At the HISS level, the N_O defect near the Al2O3-on-Al0.25Ga0.75N(0001) interface (depth 1.7 Å in a-Al2O3 from interface 2 with the N face (000-1) of Al0.25Ga0.75N, site with 3 Al neighbours) (remark: one site in one model; shallow levels aren't counted; includes a wider rearrangement of the stack; the defect moves or rebonds away from this site) shows a stable charge with the Fermi level at the VBM of Al0.25Ga0.75N of 3 e and a stable charge with the Fermi level at the CBM of Al0.25Ga0.75N of -1 e.